DFT results

Within r²SCAN, Cu2ScGaO4 (P-3m1) (T = 300 K) is found to have a frequency at 50% cumulative lattice thermal conductivity for 100 nm grains of 122 cm⁻¹ and a frequency at 90% cumulative lattice thermal conductivity for 100 nm grains of 322 cm⁻¹.

SrCu3Mn4O12 (Im-3) (T = 600 K) was studied in r2SCAN+U, where its frequency at 50% cumulative lattice thermal conductivity for 100 nm grains equals 114 cm⁻¹ and its frequency at 90% cumulative lattice thermal conductivity for 100 nm grains equals 290 cm⁻¹.

strontium nitride iodide (R-3m) (T = 300 K) was studied in r2SCAN+rVV10, where its frequency at 50% cumulative lattice thermal conductivity for 100 nm grains equals 69 cm⁻¹ and its frequency at 90% cumulative lattice thermal conductivity for 100 nm grains equals 134 cm⁻¹.

Within r²SCAN, double perovskite LiBa2ReO6 (T = 300 K) is found to have a frequency at 50% cumulative lattice thermal conductivity for 100 nm grains of 69 cm⁻¹ and a frequency at 90% cumulative lattice thermal conductivity for 100 nm grains of 369 cm⁻¹.

Ca10(AsO4)6Se (P-3) (at 300 K) was studied in r²SCAN, where its frequency at 50% cumulative lattice thermal conductivity for 100 nm grains equals 65 cm⁻¹ and its frequency at 90% cumulative lattice thermal conductivity for 100 nm grains equals 212 cm⁻¹.

Within r²SCAN, olivine-type NaGdGeO4 (T = 600 K) is found to have a frequency at 50% cumulative lattice thermal conductivity for 100 nm grains of 61 cm⁻¹ and a frequency at 90% cumulative lattice thermal conductivity for 100 nm grains of 215 cm⁻¹.

Within r2SCAN+U, SrFe2(SO3)4 (P2/m) (T = 300 K) is found to have a frequency at 50% cumulative lattice thermal conductivity for 100 nm grains of 66 cm⁻¹ and a frequency at 90% cumulative lattice thermal conductivity for 100 nm grains of 206 cm⁻¹.

Cu2MnAlTe4 (I-42m) (T = 300 K) was studied in r2SCAN+rVV10, where its frequency at 50% cumulative lattice thermal conductivity for 100 nm grains equals 41 cm⁻¹ and its frequency at 90% cumulative lattice thermal conductivity for 100 nm grains equals 91 cm⁻¹.

Within r²SCAN, Sr4AlTaO8 (Cmmm) (T = 600 K) is found to have a frequency at 50% cumulative lattice thermal conductivity for 100 nm grains of 81 cm⁻¹ and a frequency at 90% cumulative lattice thermal conductivity for 100 nm grains of 419 cm⁻¹.

Within r²SCAN, Ba3CaPdO6 (R-3c) (T = 300 K) is found to have a frequency at 50% cumulative lattice thermal conductivity for 100 nm grains of 70 cm⁻¹ and a frequency at 90% cumulative lattice thermal conductivity for 100 nm grains of 220 cm⁻¹.

MnSnF6 (R-3) (T = 300 K) was studied in r2SCAN+U, where its frequency at 50% cumulative lattice thermal conductivity for 100 nm grains equals 58 cm⁻¹ and its frequency at 90% cumulative lattice thermal conductivity for 100 nm grains equals 175 cm⁻¹.

calcium phosphide (C2/m) (T = 600 K) was studied in r2SCAN+rVV10, where its frequency at 50% cumulative lattice thermal conductivity for 100 nm grains equals 65 cm⁻¹ and its frequency at 90% cumulative lattice thermal conductivity for 100 nm grains equals 187 cm⁻¹.

Within r2SCAN+U, monoclinic Li2MnO3 (T = 300 K) is found to have a frequency at 50% cumulative lattice thermal conductivity for 100 nm grains of 142 cm⁻¹ and a frequency at 90% cumulative lattice thermal conductivity for 100 nm grains of 363 cm⁻¹.

Within r²SCAN, AgBi2RuO8 (Cmmm) (T = 600 K) is found to have a frequency at 50% cumulative lattice thermal conductivity for 100 nm grains of 70 cm⁻¹ and a frequency at 90% cumulative lattice thermal conductivity for 100 nm grains of 180 cm⁻¹.

In2Ti2O7 (C2/m) (at 300 K) was studied in r²SCAN, where its frequency at 50% cumulative lattice thermal conductivity for 100 nm grains equals 72 cm⁻¹ and its frequency at 90% cumulative lattice thermal conductivity for 100 nm grains equals 271 cm⁻¹.

Within r²SCAN, Co21Ge2B6 (Fm-3m) (T = 600 K) is found to have a frequency at 50% cumulative lattice thermal conductivity for 100 nm grains of 71 cm⁻¹ and a frequency at 90% cumulative lattice thermal conductivity for 100 nm grains of 209 cm⁻¹.

Within r2SCAN+U, Mg2FeNbO6 (R3) (at 600 K) is found to have a frequency at 50% cumulative lattice thermal conductivity for 100 nm grains of 95 cm⁻¹ and a frequency at 90% cumulative lattice thermal conductivity for 100 nm grains of 245 cm⁻¹.

Within r²SCAN, AuSc3O6 (P-1) (T = 600 K) is found to have a frequency at 50% cumulative lattice thermal conductivity for 100 nm grains of 91 cm⁻¹ and a frequency at 90% cumulative lattice thermal conductivity for 100 nm grains of 379 cm⁻¹.

Within r²SCAN, IrTaO4 (I41md) (T = 600 K) is found to have a frequency at 50% cumulative lattice thermal conductivity for 100 nm grains of 90 cm⁻¹ and a frequency at 90% cumulative lattice thermal conductivity for 100 nm grains of 253 cm⁻¹.

6R-lead(II) iodide (T = 300 K) was studied in r2SCAN+rVV10, where its frequency at 50% cumulative lattice thermal conductivity for 100 nm grains equals 25 cm⁻¹ and its frequency at 90% cumulative lattice thermal conductivity for 100 nm grains equals 89 cm⁻¹.

Within r²SCAN, zinc titanium nitride (I-42d) (T = 600 K) is found to have a frequency at 50% cumulative lattice thermal conductivity for 100 nm grains of 90 cm⁻¹ and a frequency at 90% cumulative lattice thermal conductivity for 100 nm grains of 213 cm⁻¹.

La3AlCrS7 (P21) (T = 600 K) was studied in r²SCAN, where its frequency at 50% cumulative lattice thermal conductivity for 100 nm grains equals 32 cm⁻¹ and its frequency at 90% cumulative lattice thermal conductivity for 100 nm grains equals 95 cm⁻¹.

Within r²SCAN, strontium aluminum niobate (Fm-3m) (T = 300 K) is found to have a frequency at 50% cumulative lattice thermal conductivity for 100 nm grains of 167 cm⁻¹ and a frequency at 90% cumulative lattice thermal conductivity for 100 nm grains of 385 cm⁻¹.

Within r²SCAN, La2Ta3O8S2 (Pnnm) (T = 300 K) is found to have a frequency at 50% cumulative lattice thermal conductivity for 100 nm grains of 60 cm⁻¹ and a frequency at 90% cumulative lattice thermal conductivity for 100 nm grains of 270 cm⁻¹.

Within r²SCAN, AgScP2O7 (C2) (at 600 K) is found to have a frequency at 50% cumulative lattice thermal conductivity for 100 nm grains of 123 cm⁻¹ and a frequency at 90% cumulative lattice thermal conductivity for 100 nm grains of 522 cm⁻¹.

Within r²SCAN, BaCuP (P-6m2) (at 600 K) is found to have a frequency at 50% cumulative lattice thermal conductivity for 100 nm grains of 63 cm⁻¹ and a frequency at 90% cumulative lattice thermal conductivity for 100 nm grains of 119 cm⁻¹.

Within r²SCAN, SnGeO4 (Cmmm) (T = 600 K) is found to have a frequency at 50% cumulative lattice thermal conductivity for 100 nm grains of 139 cm⁻¹ and a frequency at 90% cumulative lattice thermal conductivity for 100 nm grains of 321 cm⁻¹.

Cd3BeS4 (P-43m) (at 300 K) was studied in r²SCAN, where its frequency at 50% cumulative lattice thermal conductivity for 100 nm grains equals 53 cm⁻¹ and its frequency at 90% cumulative lattice thermal conductivity for 100 nm grains equals 94 cm⁻¹.

double perovskite Sr2HoRuO6 (T = 600 K) was studied in r²SCAN, where its frequency at 50% cumulative lattice thermal conductivity for 100 nm grains equals 63 cm⁻¹ and its frequency at 90% cumulative lattice thermal conductivity for 100 nm grains equals 210 cm⁻¹.

Within r²SCAN, NiHf2S4 (Cm) (T = 600 K) is found to have a frequency at 50% cumulative lattice thermal conductivity for 100 nm grains of 56 cm⁻¹ and a frequency at 90% cumulative lattice thermal conductivity for 100 nm grains of 107 cm⁻¹.

CaSnF6 (R-3) (at 300 K) was studied in r²SCAN, where its frequency at 50% cumulative lattice thermal conductivity for 100 nm grains equals 51 cm⁻¹ and its frequency at 90% cumulative lattice thermal conductivity for 100 nm grains equals 282 cm⁻¹.

Within r2SCAN+U, trirutile cobalt antimonate (T = 600 K) is found to have a frequency at 50% cumulative lattice thermal conductivity for 100 nm grains of 111 cm⁻¹ and a frequency at 90% cumulative lattice thermal conductivity for 100 nm grains of 249 cm⁻¹.